Task: estimate the ωB97M-V without VV10//ωB97X-D3(BJ) result for gaseous GaMe2(OSiMe3) (name: dimethyl(trimethylsiloxo)gallium).
Answer: dipole moment 1.56 D

Q: What does scalar-relativistic r²SCAN give for an isolated neutral Cd–In atom pair (sign convention: + for a positive In end, state: lowest found)?
A: The dipole moment (1.4 Å apart) is 0.04 D, the dipole moment (1.5 Å apart) is -0.07 D, the dipole moment (1.6 Å apart) is 0.04 D, the dipole moment (1.8 Å apart) is -0.17 D, the dipole moment (2 Å apart) is -0.31 D and the dipole moment (2.2 Å apart) is -0.40 D.

Q: What does scalar-relativistic r²SCAN give for an isolated neutral Ir–Pt atom pair (sign convention: + for a positive Pt end, state: lowest found)?
A: The dipole moment (0.45 Å apart) is 0.07 D, the dipole moment (0.5 Å apart) is -0.54 D, the dipole moment (0.6 Å apart) is -1.72 D, the dipole moment (0.7 Å apart) is -0.06 D, the dipole moment (0.8 Å apart) is -1.13 D and the dipole moment (0.9 Å apart) is -0.78 D.

Q: What does rev-vdW-DF2 give for gaseous Rh4F20 (from the crystal with space group P21/c, 2 formula units per primitive cell) (remark: a free molecule has an imaginary mode; a free molecule's electronic state is unsure)?
A: The dipole moment is 0.00 D, the lowest harmonic wavenumber is 19 cm-1 and the mean Rh-F bond length is 1.901 Å.

Task: estimate the scalar-relativistic r²SCAN result for an isolated pair of neutral La and W atoms (lowest electronic state found, positive if the W end is positive).
Answer: dipole moment (1.5 Å apart) -1.44 D, dipole moment (1.6 Å apart) -1.55 D, dipole moment (1.8 Å apart) -4.89 D, dipole moment (2 Å apart) -5.41 D and dipole moment (2.2 Å apart) -5.36 D

Task: estimate the PBE0-D3(BJ) result for gaseous IrCp(CO)2.
Answer: dipole moment 3.86 D, HOMO energy -6.08 eV, calculated HOMO-LUMO gap 5.30 eV, zero-point energy 267.9 kJ/mol, standard entropy at 298 K 407 J/(mol K) and harmonic wavenumber of the strongest infrared band 2074 cm-1

Q: What does scalar-relativistic r²SCAN give for an isolated neutral Rb–Au atom pair (sign convention: + for a positive Au end, state: lowest found)?
A: The dipole moment (2.4 Å apart) is -7.46 D.

Q: What does ωB97M-V without VV10//ωB97X-D3(BJ) give for gaseous Pt(OAc)2 (name: bis(acetato)platinum)?
A: The dipole moment is 0.00 D.